{"compound": "Ca2WO5", "space_group": "P21/c", "method": "py-sc-fermi, on r²SCAN's energies with HSE06's band edges", "log₁₀(n_e/cm⁻³) at 300 K": 5.7, "depth of E_F below the CBM at 300 K [eV]": 0.87}
{"compound": "BaSr3Ti2O8", "space_group": "Amm2", "system": "put: donor, on: cation, density: saturated, kelvin: 300, level: hse06-edges", "method": "py-sc-fermi, on r²SCAN's energies with HSE06's band edges", "log₁₀(n_e/cm⁻³) at 300 K": 20.9, "depth of E_F below the CBM at 300 K [eV]": -0.15}
{"compound": "CaTi2O5", "space_group": "P21", "system": "put: donor, on: anion, density: saturated, kelvin: 300, level: hse06-edges", "method": "py-sc-fermi, on r²SCAN's energies with HSE06's band edges", "log₁₀(n_e/cm⁻³) at 300 K": 21.2, "depth of E_F below the CBM at 300 K [eV]": -0.54}
{"compound": "BaSr2Ti2O7", "space_group": "I4/mmm", "system": "put: La, on: Sr, density: saturated, kelvin: 300, level: hse06-edges", "method": "py-sc-fermi, on r²SCAN's energies with HSE06's band edges", "remark": "for the dopant alone", "log₁₀(n_e/cm⁻³) at 300 K": 20.8, "depth of E_F below the CBM at 300 K [eV]": -0.16}